the reaction SiFI3* → SiFI2* + I* on Si/Ti-terminated C54-TiSi2(131) (axes a < b < c) | rev-vdW-DF2 (remark: this method missed its lab check; it probably has a faster way to split; no saddle, as the path falls straight to the products; the top lies below the separated reactants or products) | maximum energy along the proposed reaction path, relative to the gas-phase reactant -2.73 eV
the reaction IrCp(CO)2* → Ir(CO)2* + (Cp)* on Ir(211) precovered with 7.7 O per nm², 1.82 nm² cell | rev-vdW-DF2 (remark: this method missed its lab check on clean surfaces' barriers; the barrier may be too high, as the path starts above the reactants' lowest state; no saddle was found on the path) | maximum energy along the proposed reaction path, relative to the gas-phase reactant -1.81 eV